Q: What does r2SCAN+rVV10 give for La5SeS4 in Immm, No. 71?
A: The elastic stiffness C44 is 21.8 GPa, the elastic stiffness C55 is 90.7 GPa and the elastic stiffness C66 is 21.8 GPa.

Q: What does DFT-r2SCAN give for CuIrS2 in P2_1/m, No. 11?
A: The elastic stiffness C46 is -2.1 GPa.

Q: What does r2SCAN+rVV10 give for Ba5WN5 in C2/m, No. 12?
A: The elastic stiffness C46 is -0.7 GPa.

Task: estimate the DFT-r2SCAN result for CaYP7O20 in C2/c, No. 15.
Answer: elastic stiffness C11 96.5 GPa, elastic stiffness C12 35.3 GPa, elastic stiffness C13 9.4 GPa, elastic stiffness C22 78.4 GPa, elastic stiffness C23 26.8 GPa and elastic stiffness C33 75.6 GPa